Calculated properties

crystal	system	functional	remark	thermochemical onset at 0 K [eV]
polar dissociation of an isolated Ti(CF₃)Cl₃ molecule to TiCl₃⁻ and CF₃⁺ by electron impact	-	PBE0-D3(BJ)//ωB97X-D3(BJ)	not checked against measurements	8.90
the gas-phase dissociative ionization e⁻ + COI2 → CI2 + O⁺ + 2 e⁻	-	CCSD(T)//ωB97X-D3(BJ)	not checked against measurements	20.72
gas-phase dissociative electron attachment e⁻ + InCl2(OEt) → InCl2⁻ + OEt	-	B2GP-PLYP-D3(BJ)//ωB97X-D3(BJ)	not checked against measurements; a structure keeps a stray imaginary mode	-0.42
gas-phase EI fragmentation pathway SnCl₃(O₂CH) + e⁻ → SnCl₂(O₂CH) + Cl⁺ + 2e⁻	-	r2SCAN-D4//ωB97X-D3(BJ)	not checked against measurements	16.43
the gas-phase ion-pair formation e⁻ + SiH2(C2H4) → SiH(C2H4)⁺ (rearranged) + H⁻ + e⁻	-	r2SCAN-D4//ωB97X-D3(BJ)	not checked against measurements	10.12
the gas-phase dissociative ionization e⁻ + SiCl3(Me-amd) → SiCl2(Me-amd) + Cl⁺ + 2 e⁻	Me-amd: N,N'-dimethylacetamidinato	r2SCAN-D4//ωB97X-D3(BJ)	not checked against measurements	17.49
electron-impact ion-pair formation from gas-phase IrH₂F giving IrH₂⁺ and F⁻	-	r2SCAN-D4//ωB97X-D3(BJ)	not checked against measurements	9.69
the gas-phase dissociative electron attachment e⁻ + ZnCl(NEtMe) → ZnCl + NEtMe⁻	-	PBE0-D3(BJ)//ωB97X-D3(BJ)	not checked against measurements	2.24
gas-phase dissociative ionization e⁻ + BCl2(NMe2) → BCl2⁺ + NMe2 + 2 e⁻	-	PBE0-D3(BJ)//ωB97X-D3(BJ)	not checked against measurements	12.63
gas-phase negative ion formation via e⁻ + ScCl₂I → ScCl₂⁻ + I	-	ωB97M-V//ωB97X-D3(BJ)	not checked against measurements	1.94
electron-impact ion-pair formation from gas-phase GeO₂ giving GeO⁺ and O⁻	-	r2SCAN-D4//ωB97X-D3(BJ)	not checked against measurements	12.54
gas-phase dissociative ionization e⁻ + AsH(OMe) → As(OMe)⁺ + H + 2 e⁻	-	CCSD(T)//ωB97X-D3(BJ)	not checked against measurements	10.82